Calculated properties

crystal; symmetry; method; absorption of a small sphere in water (400 to 700 nm) [μm²/μm³]; absorption of a small sphere in water (700 to 1350 nm) [μm²/μm³]
Sc2GaSn; P21/m; DFT-r2SCAN; 16; 7.7
A15 Nb₃Au; -; DFT-r2SCAN; 10; 3.2